DFT results

Compound & Case & Theory & Remark & Result \\
\hline
clean ($\bar{1}$11)-oriented monoclinic HfO$_{2}$ surface & C atom (bonded to 2 H, C and Al; C-C 1.54 Å, C-Al 2.00 Å) of intact adsorbed AlEt3, surface concentration Γ = 0.76 nm⁻² & HSE06 ΔSCF on r2SCAN+rVV10 geometries & its lab check passed, but had no case like this & core-level C 1s binding energy (from the vacuum level of the adsorbate-free surface, calibrated to one measured line) 288.62 eV \\
bare TiSi$_{2}$ (001) substrate (C54 phase) & C atom (bonded to 3 C, and to Ti of the surface) of intact adsorbed Pt(MeCp)Me3, surface concentration Γ = 0.64 nm⁻² & PBEsol ΔSCF on r2SCAN+rVV10 geometries & its lab check passed, but had no case like this; the thin slab distorts; the surface is metastable, as it has a lower form; partly dissociated, with a bond stretched by over 18%; at best metastable, as a reacted form is lower & core-level C 1s binding energy (from the Fermi level, calibrated to one measured line) 284.48 eV \\
(101) face of alpha-cristobalite SiO$_{2}$ carrying 4.9 hydroxyls per square nanometre as single silanols & C atom (in C9H23HfN3; bonded to 3 H and C; one of 3 alike) of the adsorbed product of the step O-Hf(NEtMe)3* + H → O-Hf(NEtMe)2(NMeCHMe)* + H2 (earlier: Hf(NEtMe)4 binds at O-H and loses NEtMe as HNEtMe), surface concentration Γ = 0.61 nm⁻² & HSE06 ΔSCF on r2SCAN+rVV10 geometries & its lab check passed, but had no case like this; the product may have lower forms & core-level C 1s binding energy (from the vacuum level of the adsorbate-free surface, calibrated to one measured line) 290.09 eV \\
clean Si(100)-p(2×2) with buckled dimers & C atom (bonded to 3 H and Si; one of 3 alike) of intact adsorbed SiMe3(OMe), surface concentration Γ = 0.85 nm⁻² & r2SCAN ΔSCF on r2SCAN+rVV10 geometries & its lab check passed, but had no case like this; at best metastable, as a reacted form is lower & core-level C 1s binding energy (from the vacuum level of the adsorbate-free surface, calibrated to one measured line) 289.65 eV \\
amorphous InGaZnO$_{4}$ with 6.9 OH groups/nm² & C atom (in C10H14InO4; bonded to H and 2 C; one of 2 alike) of the adsorbed product of the step O-H* + In(acac)3 → O-In(acac)2* + Hacac, surface concentration Γ = 0.86 nm⁻² & PBEsol ΔSCF on r2SCAN+rVV10 geometries & its lab check passed, but had no case like this; one small patch, and a learned potential made the glass; the surface is metastable, as it has a lower form; the product may have lower forms & core-level C 1s binding energy (from the vacuum level of the adsorbate-free surface, calibrated to one measured line) 288.86 eV \\
bare α-Al2O3(0001) & C atom (in CH3Al; bonded to 3 H and Al) of reacted AlMe3 (split into CH3Al (on O) and 2 × CH3 (on Al)), coverage 0.73 per nm² & PBEsol ΔSCF on r2SCAN+rVV10 geometries & its lab check passed, but had no case like this; other products may be lower & core-level C 1s binding energy (from the vacuum level of the adsorbate-free surface, calibrated to one measured line) 288.28 eV \\
Ru(0001) (clean surface) & C atom (in C6H18N3Si; bonded to 3 H and N; C-N 1.48 Å; one of 5 alike) of reacted SiH(NMe2)3 (split into C6H18N3Si (on Ru) and H (on Ru)), surface concentration Γ = 0.99 nm⁻² & PBEsol ΔSCF on r2SCAN+rVV10 geometries & its lab check passed, but had no case like this; other products may be lower & core-level C 1s binding energy (from the Fermi level, calibrated to one measured line) 285.31 eV \\
W(110) (clean surface) & C atom (bonded to H and 2 C, and to 2 W of the surface; one of 2 alike) of intact adsorbed thiophene, surface concentration Γ = 0.88 nm⁻² & r2SCAN ΔSCF on r2SCAN+rVV10 geometries & its lab check passed, but had no case like this; at best metastable, as a reacted form is lower & core-level C 1s binding energy (from the Fermi level, calibrated to one measured line) 284.39 eV \\
bare NiSi (010) substrate (Pnma axes, b < a, c) & C atom (in C8H13Pt; bonded to 3 H and Pt; C-Pt 2.07 Å) of reacted Pt(MeCp)Me3 (split into C8H13Pt (on Si) and CH3 (on Si)), surface concentration Γ = 0.89 nm⁻² & PBEsol ΔSCF on r2SCAN+rVV10 geometries & its lab check passed, but had no case like this; the thin slab distorts; the surface is metastable, as it has a lower form; other products may be lower & core-level C 1s binding energy (from the Fermi level, calibrated to one measured line) 283.99 eV \\
Si$_{0.5}$Ge$_{0.5}$(100)-(2×1):H with one H per dimer atom & C atom (in C2H6N; bonded to 3 H and N; one of 2 alike) of reacted Sn(NMe2)4 (split into C6H18N3Sn (on Ge) and C2H6N (on Si)), surface concentration Γ = 0.82 nm⁻² & HSE06 ΔSCF on r2SCAN+rVV10 geometries & its lab check passed, but had no case like this; one random arrangement of the alloy; other products may be lower & core-level C 1s binding energy (from the vacuum level of the adsorbate-free surface, calibrated to one measured line) 289.79 eV \\
gaseous hexafluorobutadiene (C4F6) & C atom (bonded to 2 F and C; one of 2 alike), isolated molecule & HSE06 ΔSCF on r2SCAN+rVV10 geometries & - & core-level C 1s binding energy (from the vacuum level, calibrated to one measured line) 296.27 eV; core-level C 1s binding-energy shift (relative to C bonded to 4 H in gaseous CH4) 5.43 eV \\
gaseous diethoxy(methyl)silane (SiHMe(OEt)2) & C atom (bonded to 2 H, O and C; one of 2 alike), free molecule & RPBE ΔSCF on r2SCAN+rVV10 geometries & - & core-level C 1s binding energy (from the vacuum level, calibrated to one measured line) 292.03 eV; core-level C 1s binding-energy shift (relative to C bonded to 4 H in gaseous CH4) 1.19 eV \\